| Crystal | Space group | Case | Theory | Remark | Result |
|---|---|---|---|---|---|
| Ru(Me-amd)2(CO)2 adsorbed on Ru(0001) precovered with 5.0 O per nm² | - | 1.59 nm² cell, Me-amd: N,N'-dimethylacetamidinate | rev-vdW-DF2 | - | shortest bond from adsorbate Ru to surface Ru 2.73 Å; shortest bond from adsorbate N to surface Ru 2.15 Å; shortest bond from adsorbate C to surface Ru 2.04 Å; shortest bond from adsorbate O to surface Ru 2.17 Å; longest Ru-N bond length within the adsorbate 2.25 Å; longest C-N bond length within the adsorbate 1.48 Å |
| reactant complex for the gas-phase reaction of Si(OCH₃)₃(CH₂CH₂CH₃) with B(OH)(OSiH₃)₂ to give Si(OCH₃)₂(CH₂CH₂CH₃)(OB(OSiH₃)₂) and CH₃OH | - | singlet; second reactant: a molecular model of boron's hydroxyl; surface modeled: silica | ωB97M-V//ωB97X-D3(BJ) | not checked against measurements | enthalpy at 298 K relative to the separated reactants -35.8 kJ/mol |
| the gas-phase reaction HfCp2Cl2 + Si(O)(OSiH3)2 → Hf(OSiCl(OSiH3)2)Cp2Cl | - | second reactant: a molecular model of a silanone, which is an Si=O; surface modeled: silica | ωB97X-D3(BJ) | - | Hf-Cl distance (reacting bond in the first reactant) 2.41 Å; Hf-Cl Mayer bond order (reacting bond in the first reactant) 1.03; Hirshfeld charge on the Hf in the first reactant 0.51 e |
| H_O (one H on an O site) in amorphous In-Ga-Zn oxide with In:Ga:Zn = 1:2:1 | - | - | HSE06 (relaxed in HSE06) | a learned potential made the glass; not checked against measurements; leaves out levels buried in the valence band; some of its traps are shallow in r2SCAN, and may ionise in a larger cell | standard deviation over sites of the filled Kohn-Sham defect level (charge -1) 0.37 eV |
| reaction RhCp(CO)2* + H* → Rh(CO)2* + CpH* on Rh(211) | - | - | rev-vdW-DF2 | this method puts whole depositions too far uphill; a bond is so stretched that an adsorbate may be little more than its pieces | reaction energy (each species adsorbed separately) 0.14 eV |
| [MoO₃F₂(H₂O)]2− in water | - | distorted octahedral structure, 2S + 1 = 1 | B3LYP-D4/C-PCM with no outer waters | - | O-H bond length of the most positive H 0.971 Å; zero-point energy 94.9 kJ/mol; coordination number of Mo 6 |
| clean Si(100)-p(2×2) with buckled dimers | - | Ge atom (in Cl2Ge; bonded to 2 Cl, and to Si of the surface) of reacted GeCl4 (split into Cl2Ge (on Si) and 2 × Cl (on Si)), at a coverage of 0.85/nm² | r²SCAN ΔSCF on r²SCAN+rVV10 geometries | not checked against measurements; a 3p hole stands in for the 3d one; other products may be lower; less sure, as electrons probably drifted into a level that the hole pulls down | core-level Ge 3d5/2 binding-energy shift (relative to Ge bonded to 4 Cl in gaseous GeCl4) -3.72 eV; final-state (screening) part of the Ge 3d5/2 shift (relative to Ge bonded to 4 Cl in gaseous GeCl4) -2.39 eV |
| gallium arsenide (GaAs) | F-43m | slip by 1/2[110] on (001), interplanar spacing 1.42 Å at the slip plane | LDA on r²SCAN geometries | not checked against measurements | unstable stacking fault energy (relaxed only along the normal) 1985 mJ/m² |
| amorphous In-Ga-Zn-O (In:Ga:Zn = 4:2:3) | - | O atom (of a hydroxyl; neighbours Zn at 2.09 Å (which has 5 O), In at 2.18 Å (6 O), In at 2.34 Å (6 O); H at 0.994 Å; 0.99 Å from the defect) at interstitial H (charge +1; as a hydroxyl; nearest metals Zn at 2.3 Å, In at 2.6 Å, In at 2.6 Å, Zn at 2.6 Å and In at 3.0 Å) | LAK ΔSCF on r²SCAN geometries | a learned potential made the glass; the structure isn't a minimum in HSE06; includes a lasting rearrangement of the glass; without the cell's charged background, about 0.2 eV higher per unit of positive charge | core-level O 1s binding-energy shift (relative to its element's mean in the defect-free film) 1.06 eV |
| otherwise H-terminated 4H-SiC(11-20) | - | reaction SiHCl(g) → SiHCl* (addition to dangling bonds; the Si atom bridges the two sites) at two bonded surface atoms (bare Si and bare C), 1.07 nm² surface cell | rev-vdW-DF2//r²SCAN+rVV10 | not checked against measurements | reaction energy (from the separated reactants to the product) -2.63 eV |
| aqueous conversion of [Zn(C5H8NO2)(H2O)4]⁺ (octahedral, singlet, ligand bound by 1 amine N and 1 carboxyl O) to [Zn(C5H8NO2)(H2O)3]⁺ (trigonal bipyramidal, singlet, ligand bound by 1 amine N and 1 carboxyl O) | - | balanced by liquid water; ligand, in any protonation state: L-prolinate | LC-ωPBE-D3(BJ)/SMD//B3LYP-D4 with no outer waters | not checked against measurements | standard Gibbs energy change at 25 °C -3.4 kJ/mol |
| H_i defect in an MIM stack, W(110)/a-HfO₂/W(110) | - | distance to the outermost electrode plane 1.6 Å, interface 1, sheet density 8.8×10¹³ cm⁻² | DFT-PBEsol | one site in one model | number of Bader electrons that the electrode gains from the defect -0.33; Bader charge of the H atom -0.41 e |
| V_O with 2 added F near the a-HfO₂/a-InGaZnO₄ interface | - | within non-crystalline InGaZnO₄, 0.8 Å from interface no. 1 | DFT (r2SCAN) | one site in one model; a nearby site is lower; a lower state of another sort isn't counted; includes a wider rearrangement of the stack; a lower structure may be missing; not checked against measurements | binding energy (positive if bound) relative to 2 free F atoms (Fermi level at the VBM of amorphous InGaZnO4) 5.55 eV; binding energy (positive if bound) relative to 2 free F atoms (Fermi level at mid-gap of amorphous InGaZnO4) 7.06 eV; binding energy (positive if bound) relative to 2 free F atoms (Fermi level at the CBM of amorphous InGaZnO4) 8.57 eV |
| tetragonal (P42/nmc) ZrO2 with Sc on 6.25% of the cation sites, compensating vacancies on 1.56% of the O sites and uncompensated vacancies on 3.12% of the O sites | - | stress-free, one quasi-random Zr30Sc2O61 cell | DFT (r2SCAN) | not checked against measurements | mean optical permittivity 5.42 |
| CH₂NC* → CH₂* + CN* on W(110) | - | - | harmonic transition-state theory on RPBE//rev-vdW-DF2 | - | log10 of the forward rate constant in s⁻¹ (200 °C) 7.7; log10 of the forward rate constant in s⁻¹ (300 °C) 8.7; log10 of the forward rate constant in s⁻¹ (400 °C) 9.4; log10 of the backward rate constant in s⁻¹ (300 °C, per site at unit coverages) -4.8 |
| Hacac adsorbed on Al/Rh-terminated RhAl(110) | - | Hacac: acetylacetone (enol) | rev-vdW-DF2 | - | zero-point energy change on adsorption 0 eV; net Bader charge on the adsorbate -1.14 e; work function change on adsorption (one adsorbate per 1.01 nm²) -0.70 eV; highest harmonic wavenumber of the adsorbate 3036 cm-1 |